First-principles data

BePO$_{2}$N [No. 4] by r2SCAN → total magnetic moment per atom 0.0 μB/atom
Mn$_{2}$Si [No. 194] by r2SCAN → total magnetic moment per atom 2.0 μB/atom
Ca$_{5}$Sm$_{2}$Rh [No. 63] by PBEsol (remark: 4f moments left out) → total magnetic moment per atom 0.0 μB/atom
CaV2O6 [I4/mmm] by HSE06 → total magnetic moment per atom 0.0 μB/atom
HfSi$_{2}$O$_{6}$ [No. 15] by r2SCAN → total magnetic moment per atom 0.0 μB/atom
WONI [No. 62] by r²SCAN+rVV10 → total magnetic moment per atom 0.0 μB/atom
Sc$_{4}$PtAu$_{3}$ [No. 229] by revTPSS → total magnetic moment per atom 0.0 μB/atom
CuNOF$_{6}$ [No. 5] by r²SCAN+U+rVV10 → total magnetic moment per atom 0.0 μB/atom
Al$_{2}$Si$_{2}$O$_{7}$ [No. 43] by r2SCAN → total magnetic moment per atom 0.0 μB/atom
HfPt$_{15}$In$_{2}$Sn$_{2}$ [No. 123] by r2SCAN → total magnetic moment per atom 0.0 μB/atom
CsLaNi$_{3}$Hf$_{2}$Te$_{6}$ [No. 157] by r2SCAN → total magnetic moment per atom 0.0 μB/atom
GeP$_{2}$ [No. 164] by optB86b-vdW → total magnetic moment per atom 0.0 μB/atom
Cu3Ag3Sn4Ge6P12 [R3m] by HSE06 → total magnetic moment per atom 0.0 μB/atom
NaAgSb$_{2}$ [No. 20] by HSE06 → total magnetic moment per atom 0.0 μB/atom
GaS [No. 166] by r²SCANh → total magnetic moment per atom 0.0 μB/atom
TlV$_{2}$O$_{5}$ [No. 14] by r²SCAN+U (remark: the magnetic order is undecided) → total magnetic moment per atom 0.1 μB/atom